compound	symmetry	system	functional	total Huang-Rhys (HR) factor of the defect centre	room-temperature linewidth of the acceptor emission band [eV]
Sn$_{2}$CdMgAs$_{4}$	I-4	Ge substituting for As	the study of a defect (r²SCAN+rVV10, along one configuration coordinate)	5.6	0.19